In8AgLa2 [P4/mmm] / r2SCAN meta-GGA / enthalpy of formation: -0.4 eV per atom
K3PtO2 [Pnnm] / r2SCAN meta-GGA / spacing between the uppermost valence band and the next one of like spin: 0.00 eV